Computed values

a Si vacancy near the interface of nitrided SiO2 on Si0.75Ge0.25(110) strained to Si (2.7 Å deep in Si₀.₇₅Ge₀.₂₅ from interface 1, site coordinated by 2 Ge and 2 Si) was studied in TASK (remark: one site in one model; a nearby site is lower; a lower state of another sort isn't counted; the defect moves or rebonds away from this site; includes a wider rearrangement of the stack; its rebonding leaves an atom further out short of a bond; not converged with the cell's size; the same calculation in HSE06 missed its lab check), where its defect effective U parameter centered on charge state +1 equals 0.40 eV and its defect effective U parameter centered on charge state 0 equals 0.78 eV.
interstitial C close to the interface of a nitrided SiO₂ layer on 4H-SiC(112̄0) (in 4H-SiC at 0.9 Å from interface 2, charge-dependent bonding: 1 C + 2 Si (+2), 4 Si (-2)) was studied in TASK (remark: one site in one model; the defect moves or rebonds away from this site; not converged with the cell's size; the same calculation in HSE06 missed its lab check), where its defect effective U parameter centered on charge state 0 equals 1.30 eV and its defect effective U parameter centered on charge state -1 equals -0.61 eV.